DFT results

V₂Al in I4/mcm, tetragonal / SOGGA / formation energy: 0.1 eV atom⁻¹
CaZn₂S₃ in C2/m, monoclinic / WC / formation energy: -1.2 eV atom⁻¹
C₈H₆O₂ in P2₁/c, monoclinic / r²SCAN+D3(BJ) / formation energy: -0.2 eV atom⁻¹
CuAlOSe in P4/nmm, tetragonal / MACE-MPA-0 (machine-learned potential) (remark: doubtful: it includes the strain energy of another functional's geometry) / formation energy: -1.2 eV atom⁻¹
TaCoSi in R3̄m, rhombohedral / r²SCAN / formation energy: -0.2 eV atom⁻¹
BaLi₄P₂ in R3̄m, rhombohedral / PET-OMat-S (machine-learned potential) / formation energy: -0.8 eV atom⁻¹
SrZrSO₆ in P312, trigonal / HSE06 / formation energy: -2.3 eV atom⁻¹
Ca₈Pt in Fm3̄m, cubic / PET-OMat-S (machine-learned potential) / formation energy: -0.3 eV atom⁻¹
InSbSeTe₂ in C2, monoclinic / r²SCAN (remark: doubtful: it includes the strain energy of another functional's geometry) / formation energy: -0.2 eV atom⁻¹
InNi₈CuSn₂ in P3m1, trigonal / r²SCAN+rVV10 / formation energy: -0.1 eV atom⁻¹
Mo₃Te₄ in R3̄, rhombohedral / HSE06 / formation energy: -0.3 eV atom⁻¹
Ga₂Al₄P₃Sb₃ in P4̄m2, tetragonal, P4̄m2 configuration, 22% heteroatomic pairs / LDA (remark: doubtful: it includes the strain energy of another functional's geometry) / formation energy: -0.3 eV atom⁻¹